Calculated properties

Compound & Case & Method & Remark & Shortest Ti–N bond [angstrom] & Ti-N bond length (max) [angstrom] & Length of the Ti-Cl bond to the adsorbed species [angstrom] \\
\hline
clean TiN(100) surface & surface Ti atom (bonded to 5 N, and to Cl of the adsorbate; 0.1 Å below the adsorbate-free surface's top heavy atom; one of 3 alike) beside reacted SiMeCl3 (split into CH3Cl2Si (on Ti) and Cl (on Ti)), adsorbed at an areal density of 0.86/nm² & r2SCAN+rVV10 & other products may be lower & 2.06 & 2.12 & 2.67 \\